Simulation summary

Crystal; Space group; Case; Method; Remark; Seebeck coefficient at 900 K (doping 1e+18 per cm³) [μV/K]; Seebeck coefficient at 900 K (doping 1e+19 per cm³) [μV/K]; Seebeck coefficient at 900 K (doping 1e+20 per cm³) [μV/K]; Seebeck coefficient at 900 K (doping 1e+21 per cm³) [μV/K]
Ba₂SiSe₄; P2₁/m, no. 11; holes; r2SCAN with spin–orbit coupling; -; 695; 496; 301; 122
SrZnAs2O7; P21/c; holes; r2SCAN with spin–orbit coupling; The holes are so heavy that they may hop rather than move in bands, which the calculation assumes; 833; 635; 436; 237